First-principles data

compound	space group	case	method	density of electronic states g(E) within roughly 0.4 eV on either side of the Fermi level [states/eV per atom]
AlB3P2Sb2	Cmm2	-	PBEsol	0.078
B2 AlRu	Pm-3m	-	r2SCAN	0.698
MoTe8W3	Pm	As dopant on a Te site (site 1 of 8), 6.25% As	PBE+D3(BJ)	0.309
As4PdPt	P21/c	-	optB88-vdW	0.168
BaP2Ru2	I4/mmm	neutral B in an interstitial position, 25-atom cell	PBEsol	0.368
B2Mo3	P4/mbm	neutral B interstitial, 30-atom cell	PBE	0.535
Al4CuTi	Cmmm	neutral Al antisite on the Cu site, 24-atom cell	SCAN	0.476
AlC3Ta4	P63/mmc	-	PBEsol	0.292